r2SCAN meta-GGA predicts that Ag2CdPb (F-43m) has a density of 10.25 g/cm3, a mean nearest-neighbour distance of 3.043 Å, a unit-cell edge length a of 7.027 Å and an average distance from the Ag site to its 8 nearest neighbors of 3.043 Å.

SCAN predicts that In2NAs (#115) has a mean atomic volume of 21.2 Å^3/atom.